DFT-PBEsol gives Y₃AsP₂O₁₂ in C222, No. 21 (remark: doubtful: the cell and its end members may not have kept one structure) an energy of mixing from YPO4 and YAsO4 in the P6222 structure of 1.565 meV/atom.